Task: estimate the DFT-HSE06 result for Na₃AlF₆ in I4/mmm (remark: doubtful).
Answer: hole effective mass (harmonic mean over directions) 5.624 m0

Task: estimate the DFT (LDA) result for SiSb4Se7 in P-3m1 (remark: doubtful: the gap is so narrow that the bands may be inverted).
Answer: hole effective mass (harmonic mean over directions) 0.103 m0

Task: estimate the DFT (LDA) result for CsCl-type SrTe in Pm3̄m (pressure: 1 GPa) (remark: doubtful: the gap is so narrow that the bands may be inverted).
Answer: hole effective mass (harmonic mean over directions) 0.253 m0

Task: estimate the DFT (LDA) result for Cd2Zn5S7 in R3m.
Answer: hole effective mass (harmonic mean over directions) 0.523 m0

Task: estimate the GAM result for InGaZnO4 in R3m (+1.5% biaxial strain in the (11-20) plane).
Answer: hole effective mass (harmonic mean over directions) 1.174 m0, elastic strain energy 3.180 meV per atom and ⟨σ∥⟩ (tension positive) 3.520 GPa

Q: What does SOGGA11 give for C₆H₁₄As₄O₄Te₂ in P1̄ (remark: doubtful)?
A: The hole effective mass (harmonic mean over directions) is 2.028 m0.

Task: estimate the DFT (LDA) result for AuAlTe2 in I-42d.
Answer: hole effective mass (harmonic mean over directions) 0.106 m0, GH 18.39 GPa, VRH Young's modulus 50.24 GPa, second-order elastic constant C11 79.08 GPa and second-order elastic constant C12 55.37 GPa

Q: What does rVV10 give for C₁₈H₁₄O₂Se₂ in P1̄ (+1.5% biaxial strain parallel to (001))?
A: The hole effective mass (harmonic mean over directions) is 1.269 m0, the elastic strain energy is 0.274 meV per atom and the ⟨σ∥⟩ (tension positive) is 0.254 GPa.

Task: estimate the DFT-r2SCAN result for BaCa₃S₄ in Cmmm.
Answer: hole effective mass (harmonic mean over directions) 0.591 m0, GH 35.93 GPa, VRH Young's modulus 88.82 GPa, isotropic Poisson ratio (VRH) 0.236 and aggregate compressional wave velocity VP 5.777 km s⁻¹

Task: estimate the DFT-PBEsol result for Al3In2As2Sb3 in Cm.
Answer: hole effective mass (harmonic mean over directions) 0.105 m0

Q: What does LAK give for BaAl₂ZrO₆ in R32?
A: The hole effective mass (harmonic mean over directions) is 1.087 m0.

Task: estimate the TASK result for Ge₄Sn₂STe₅ in P3m1.
Answer: hole effective mass (harmonic mean over directions) 0.083 m0

Q: What does MN15-L give for 2H delafossite YCuO₂ (-4.5% biaxial strain parallel to (0001)) (remark: doubtful)?
A: The hole effective mass (harmonic mean over directions) is 4.802 m0.

Q: What does DFT-PBEsol give for an atomically thin sheet of Sn₃TeSeS₄ (remark: doubtful)?
A: The hole effective mass (harmonic mean over directions) is 0.496 m0.

Task: estimate the PBEsol+D3(BJ) result for CO₂ in Pbcn (pressure: 4.5 GPa) (remark: doubtful).
Answer: hole effective mass (harmonic mean over directions) 2.312 m0

Task: estimate the LAK result for LaYAl₂O₆ in Imm2 (remark: doubtful).
Answer: hole effective mass (harmonic mean over directions) 1.690 m0

Task: estimate the DFT-HSE06 result for LaF₃ in Pmmn (remark: doubtful).
Answer: hole effective mass (harmonic mean over directions) 2.024 m0

Task: estimate the DFT (LDA) result for Ag₃SO₄F in P4̄3m (-2.4% biaxial strain parallel to (001)).
Answer: hole effective mass (harmonic mean over directions) 1.281 m0, elastic strain energy 2.311 meV per atom and ⟨σ∥⟩ (tension positive) -1.309 GPa

Q: What does DFT-PBEsol give for pyrite-type MgTe₂?
A: The hole effective mass (harmonic mean over directions) is 0.595 m0.

Q: What does AM05 give for Li4OBr2 in I4/mmm (-1% biaxial strain in the (110) plane) (remark: doubtful)?
A: The hole effective mass (harmonic mean over directions) is 1.647 m0.

Q: What does SCAN give for Sb₂SO₆ in Ccce?
A: The hole effective mass (harmonic mean over directions) is 1.066 m0 and the median energy of optical excitations is 6.457 eV.

Q: What does DFT-r2SCAN give for tetragonal SrSnO₃ (uniaxial [110] strain of -3.6%) (remark: doubtful)?
A: The hole effective mass (harmonic mean over directions) is 1.472 m0.

Q: What does SOGGA give for SnSe in P2₁/m (uniaxial [100] strain of -1%) (remark: doubtful)?
A: The hole effective mass (harmonic mean over directions) is 0.147 m0.
Experimentally, unstrained SnSe (orthorhombic, distorted NaCl, Pnma) has a hole mass of 0.15 m_e.

Q: What does HLE16 give for CdZnPbO₄ in P2/m?
A: The hole effective mass (harmonic mean over directions) is 2.075 m0 and the median energy of optical excitations is 5.843 eV.